Computed values

| Crystal | Symmetry | System | Method | Remark | Result |
|---|---|---|---|---|---|
| Al7BN8 | Cm | Ru_{Al} center, an ordered alloy, on the 4b site with 4 N neighbours at a mean 1.90 Å | r2SCAN with HSE06 band edges | less sure for a partly filled d or f shell; the host's gap may be too narrow | ε(+2/+1) − E_v 1.54 eV; E_c − ε(+2/+1) 3.54 eV; ε(+1/0) − E_v 2.51 eV; donor ionization energy (+1/0) 2.58 eV; acceptor ionization energy (0/-1) 3.26 eV; E_c − ε(0/-1) 1.82 eV |
| CaF2 | Fm-3m | Pb on Ca's site | r2SCAN with HSE06 band edges | spin-orbit coupling matters here, and is left out; a charge may not be stable; an unsure finite-size correction; the host's gap may be too narrow | ε(-3/-4) − E_v 9.17 eV; E_c − ε(-3/-4) 0.27 eV |
| rhombohedral barium titanate | R3m | Ru_{Ba} center | G₀W₀@r2SCAN + r2SCAN relaxation energies | less sure for a partly filled d or f shell; the host's gap is unsure; not converged with the cell's size; not checked against measurements | ε(+1/0) − E_v 2.61 eV |
| Si (silicon) | - | Ge_{Si}-C_{i} complex, net spin 1 μB at charge +1 and 0 μB at charge 0 | HSE06 hybrid DFT | - | ε(+1/0) − E_v 0.32 eV; donor ionization energy (+1/0) 0.82 eV |
| C (carbon) | Fd-3m | B_{C}-O_{C} complex, in its lowest form at each charge | DD-r2SCAN | the spin is unsure | acceptor ionization energy (0/-1) 3.55 eV; pressure derivative of the (0/-1) level position above the valence-band maximum 11 meV/GPa; pressure derivative of the (0/-1) level depth below the conduction-band minimum -6 meV/GPa |
| β-silicon nitride | P63/m | Si_{N}-H_{i} complex, on the N site with 3 Si neighbours at a mean 1.73 Å, net spin 0 μB at charge +2 and 1 μB at charge +1, in a metastable form at charge +1 | r2SCAN meta-GGA | one charge is never the lowest (negative U); the pair isn't bound at some charges; this method missed its lab check | ε(+2/+1) − E_v 2.22 eV; E_c − ε(+2/+1) 2.77 eV |
| normal spinel magnesium aluminate | - | Si_{i} center | G₀W₀@r2SCAN + r2SCAN relaxation energies | a lower state may be missing; a charge may not be stable; the host's gap may be too narrow; not converged with the cell's size; not checked against measurements | ε(-1/-2) − E_v 7.08 eV |
| cubic Y2O3 | Ia-3 | interstitial Ni | r2SCAN with HSE06 band edges | a lower state may be missing; less sure for a partly filled d or f shell; an unsure finite-size correction; the carriers may be the host's own; a charge may not be stable; the host's gap may be too narrow | ε(+4/+3) − E_v 0.32 eV; E_c − ε(+4/+3) 5.34 eV |